{"compound": "orthorhombic Y3Pd4Zn4", "space_group": "Immm", "method": "r2SCAN", "NN Pd–Zn separation [Å]": 2.55, "NN Y–Pd separation [Å]": 2.97}
{"compound": "orthorhombic AuScSnSeS2", "space_group": "Cmcm", "method": "r2SCAN", "NN Au–S separation [Å]": 2.35, "NN Sc–S separation [Å]": 2.62, "NN Sc–Se separation [Å]": 2.66, "NN Sn–Se separation [Å]": 2.77}
{"compound": "tetragonal BaPtGaSn2", "space_group": "I4mm", "method": "r2SCAN", "NN Pt–Ga separation [Å]": 2.48, "NN Pt–Sn separation [Å]": 2.70, "NN Ba–Ga separation [Å]": 3.52}
{"compound": "Y4Pt2Ga5", "space_group": "P2/m", "method": "r2SCAN", "NN Pt–Ga separation [Å]": 2.66, "nearest-neighbour Ga–Ga distance [Å]": 2.70, "NN Y–Pt separation [Å]": 2.85}
{"compound": "orthorhombic K2Cd3Te4", "space_group": "Pnma", "method": "r2SCAN+rVV10", "NN Cd–Te separation [Å]": 2.79, "NN K–Te separation [Å]": 3.48}
{"compound": "HgBr2", "space_group": "Cmc21", "method": "r2SCAN+rVV10", "NN Hg–Br separation [Å]": 2.50}
{"compound": "tetragonal SmRu4B4", "space_group": "I41/acd", "method": "r2SCAN", "nearest-neighbour B–B distance [Å]": 1.81, "NN Ru–B separation [Å]": 2.13, "NN Sm–Ru separation [Å]": 2.93}
{"compound": "orthorhombic La3Pt2Sn7", "space_group": "Cmmm", "method": "r2SCAN", "NN Pt–Sn separation [Å]": 2.60, "NN La–Sn separation [Å]": 3.33}
{"compound": "rhombohedral Nd7MnBr12", "space_group": "R-3", "method": "r2SCAN+rVV10", "NN Nd–Mn separation [Å]": 2.77, "NN Nd–Br separation [Å]": 2.92}
{"compound": "tetragonal Ta2Pd9Ga", "space_group": "P4/mmm", "method": "r2SCAN", "NN Ta–Pd separation [Å]": 2.70, "nearest-neighbour Pd–Pd distance [Å]": 2.75, "NN Pd–Ga separation [Å]": 2.77}
{"compound": "orthorhombic K2UAs2O9", "space_group": "Pmmn", "method": "r2SCAN", "NN As–O separation [Å]": 1.63, "NN U–O separation [Å]": 1.79, "NN K–O separation [Å]": 2.73}
{"compound": "CuZn2GeSe4", "space_group": "I-42m", "method": "r2SCAN", "NN Cu–Se separation [Å]": 2.39, "NN Zn–Se separation [Å]": 2.47, "NN Ge–Se separation [Å]": 2.57}